Calculated properties

- Ni3In2Sb2 [C2/m, monoclinic], (0 0 1) facet, 5.1 Å thick layer: DFT (r2SCAN) (remark: doubtful: it includes the strain energy of another functional's geometry) surface energy 0.9 J/m2
- CaPbS2 [R-3m, rhombohedral], point defect Bi_S, 1/14 substitution: DFT-PBEsol lattice constant a 4.116 Å, lattice constant c 20.31 Å, mean distance from the doped site to its 6 nearest neighbours 3.073 Å, change in volume per atom 2.460 %
- YPtCd, (110) film, about 8 Å thick: optB88-vdW work function 3.6 eV
- ZnNiCr4Se8 [F-43m, cubic]: PET-OMat-S (machine-learned potential) volume 20 Å³/atom